Simulation summary

V2W5 in C2/m; MACE-MPA-0 (machine-learned potential); volume 15.4 Å^3/atom
Ta3Nb4Mo in Im-3m; r2SCAN meta-GGA; volume 17.7 Å^3/atom